{"formula": "gas-phase dissociation AlCl2(NH3)⁻ (in loosely held pieces) → AlCl(NH3)⁻ (as loosely held pieces) + Cl", "xc": "ωB97M-V//ωB97X-D3(BJ)", "remark": "not checked against measurements", "dissociation energy at 0 K [eV]": 5.32}
{"formula": "gas-phase dissociation NiCl2(NCMe)⁻ (in loosely held pieces) → NiCl(NCMe) + Cl⁻", "case": "NCMe: acetonitrile", "xc": "ωB97M-V//ωB97X-D3(BJ)", "remark": "not checked against measurements", "dissociation energy at 0 K [eV]": 1.88}
{"formula": "removal of one neutral chlorine atom from gaseous SiCl3(NiPr2)⁻ to leave SiCl2(NiPr2)⁻", "xc": "ωB97M-V//ωB97X-D3(BJ)", "remark": "not checked against measurements", "dissociation energy at 0 K [eV]": 2.54}
{"formula": "dissociation of rearranged RhS2⁺ into RhS⁺ and S in the gas phase", "xc": "ωB97M-V//ωB97X-D3(BJ)", "remark": "not checked against measurements; unsure, as CCSD(T) disagrees; a ground state's spin is unsure", "dissociation energy at 0 K [eV]": 4.46}
{"formula": "the gas-phase dissociation SnCl4(OMe2)⁻ (in loosely held pieces) → SnCl3(OMe2)⁻ (as loosely held pieces) + Cl", "xc": "ωB97M-V//ωB97X-D3(BJ)", "remark": "not checked against measurements", "dissociation energy at 0 K [eV]": 1.87}
{"formula": "gas-phase dissociation SnHEt⁺ → SnH⁺ + C2H5", "xc": "ωB97M-V//ωB97X-D3(BJ)", "remark": "not checked against measurements", "dissociation energy at 0 K [eV]": 1.53}
{"formula": "gas-phase dissociation c-C4H7F⁺ → C4H7 (SMILES [CH]1CCC1) + F⁺", "case": "parent molecule: fluorocyclobutane", "xc": "ωB97M-V//ωB97X-D3(BJ)", "remark": "not checked against measurements", "dissociation energy at 0 K [eV]": 12.56}
{"formula": "the gas-phase dissociation ZnEt(iBu)⁺ → ZnEt⁺ + iBu", "xc": "ωB97M-V//ωB97X-D3(BJ)", "remark": "not checked against measurements", "dissociation energy at 0 K [eV]": 1.84}
{"formula": "gas-phase unimolecular decomposition of the CuF2 cation to CuF + F⁺", "xc": "ωB97M-V//ωB97X-D3(BJ)", "remark": "not checked against measurements; a ground state's spin is unsure", "dissociation energy at 0 K [eV]": 8.08}
{"formula": "gas-phase dissociation BCl(NEt2)⁺ → BCl + NEt2⁺ (rearranged)", "xc": "ωB97M-V//ωB97X-D3(BJ)", "remark": "not checked against measurements", "dissociation energy at 0 K [eV]": 2.64}
{"formula": "the gas-phase dissociation SiH(SiH3)2⁺ → Si(SiH3)2 + H⁺", "xc": "ωB97M-V//ωB97X-D3(BJ)", "remark": "not checked against measurements", "dissociation energy at 0 K [eV]": 9.15}
{"formula": "O loss from WOF4(AsH3)⁺ to give WF4(AsH3)⁺ in the gas phase", "xc": "ωB97M-V//ωB97X-D3(BJ)", "remark": "not checked against measurements", "dissociation energy at 0 K [eV]": 5.00}